Calculated properties

crystal, system, theory, remark, "binding energy of the Mo 3d5/2 photoemission line (zero at the Fermi level, calibrated using one measured line) [eV]", Mo 3d5/2 chemical shift referenced to the substrate's own Mo 3d5/2 line [eV], initial-state Mo 3d5/2 chemical shift referenced to the substrate signal [eV], final-state component of the Mo 3d5/2 CLS (referenced to the substrate line) [eV]
bare Mo(110), "Mo atom (bonded to 4 N, and to 3 Mo of the surface) of intact adsorbed Mo(NMe2)4, coverage 0.89 per nm²", r²SCAN ΔSCF on r²SCAN+rVV10 geometries, "its lab check passed, but had no case like this; partly dissociated, with a bond stretched by over 18%; less sure for a transition metal in a compound", 228.25, 0.36, 0.64, -0.28